## (101) surface of α-cristobalite SiO2 with 4.9 Q³ silanols/nm², band of the O-H stretch of hydrogen-bonded OH bonded to Hf and Si (mixed with the O-H stretch of hydrogen-bonded OH bonded to Si; one mode per cell) at the reacting site after the step O-HfI3* + H2O → O-HfI2(OH)* + HI (earlier: HfI4 binds at O-H and loses I as HI), lateral cell size 1.6 nm²
GGA-PBEsol results
remark: such values missed their lab check in r2SCAN+rVV10; the product may have lower forms
wave number (harmonic): 3087 cm⁻¹